{"compound": "Bi4As2Se3", "space_group": "P-3m1", "method": "HSE06+D3", "density [g/cc]": 8.41, "energy relative to the most stable decomposition products [meV atom⁻¹]": 24}
{"compound": "quartz-type BAsO4", "space_group": "P3_121", "method": "r²SCAN", "density [g/cc]": 4.00, "energy relative to the most stable decomposition products [meV atom⁻¹]": 30, "cohesive energy (E_coh) [eV per atom]": 5.20, "expt.": "density = 4.004 g/cm³ (high-pressure trigonal, quartz type, calculated from X-ray cell)"}